Computed values

Ag3SiO4 (P-43n); r²SCAN; bulk modulus 110 GPa
triclinic CsAlAs₂S₅ (P1, triclinic); r²SCAN; bulk modulus 17 GPa
rhombohedral SrCaTeSe (R3m, rhombohedral); r2SCAN+rVV10; bulk modulus 44 GPa
rhombohedral K₁₂Hg₂BiTe₅ (R3̄m, rhombohedral); r2SCAN+rVV10; bulk modulus 16 GPa